Q: What does PET-OMat-S (machine-learned potential) give for GaNaO2 (No. 166) ((0001) plane strained biaxially by +1%)?
A: The E(ε) − E(0) is 2.071 meV per atom and the mean in-plane normal stress in the tension-positive convention is 3.064 GPa.

Q: What does rSCAN give for CsLiHgSe2 (I-4m2)?
A: The formation energy is -1.05 eV per atom.